Compound  Space group  Theory  Result
Li3Y2AcS6  C2/m  r²SCAN shifted to the HSE06 gap  index of refraction at 589 nm almost perpendicular to the ab-plane 2.31; 589 nm refractive index along an indicatrix axis inclined at 3° to a 2.41; refractive index n along [010] at λ = 589 nm 2.41
Dy(IO₃)₃  P2₁/c, no. 14  r²SCAN shifted to the HSE06 gap  refractive index n along [010] at λ = 589 nm 2.00; RI at 589 nm (8° from the c axis) 2.04; refractive index at 589 nm nearly normal to the bc plane 2.11
RbBeMnS₃  Cmcm, no. 63  r²SCAN shifted to the HSE06 gap  RI at 589 nm (along a) 3.26; refractive index n along [010] at λ = 589 nm 2.36; refractive index at 589 nm for light polarized along c 2.53
CsMgCoH₆  P312, no. 149  r²SCAN shifted to the HSE06 gap  n(E ⊥ c) at 589 nm 1.81; refractive index at 589 nm for light polarized along c 1.80
C₁₈H₂₀N₈O₂Pd  P-1, no. 2  r²SCAN+rVV10 shifted to the HSE06 gap  589 nm refractive index along an indicatrix axis inclined at 28° to a 1.63; principal refractive index at 589 nm (4° from b) 1.81; RI at 589 nm (30° from the c axis) 1.90
TiTaSbO₆  P-31c, no. 163  r²SCAN shifted to the HSE06 gap  n(E ⊥ c) at 589 nm 2.73; refractive index at 589 nm for light polarized along c 2.68
TiIrO4  Pc  r²SCAN shifted to the HSE06 gap  principal refractive index at 589 nm (35° from b) 1.92; RI at 589 nm (41° from the c axis) 2.20; 589 nm refractive index along an indicatrix axis inclined at 56° to a 2.84
Na₃In₃CrBr₈  C2/m, no. 12  r²SCAN+U+rVV10 shifted to the HSE06 gap  589 nm refractive index along an indicatrix axis inclined at 11° to a 1.94; refractive index n along [010] at λ = 589 nm 1.95; RI at 589 nm (21° from the c axis) 2.03